HSE predicts that Ba2TeBr2 [P-3m1] has a calculated band gap of 3.68 eV.
Ziman's formula (on r2SCAN's electron-phonon coupling, with PBEsol's spin-orbit correction) gives A15 W a r2SCAN phonon-limited temperature coefficient of resistivity α at 300 K with any correction for spin-orbit coupling of 0.365 % per K.
r²SCAN predicts that LiYCu2P2 [No. 164] has a volumetric mass density of 5.27 g/cc, a ΔE vs. competing phases of -29 meV atom⁻¹, an energy of cohesion of 4.29 eV atom⁻¹ and a density of states at the Fermi level of 0.05 per eV per atom.
r²SCAN gives D03 Ta3W [Fm-3m] an intermediate-to-maximum principal plasma frequency ratio of 1, a solar absorptance αs (flat surface) of 34 %, a daylight transmittance at a film thickness of 10 nm of 30 %, a −ε1/ε2 at 633 nm of 0.02, a 633 nm reflectivity of 47 % and a reflectivity difference ΔR between polarisations at λ = 633 nm of 0 points.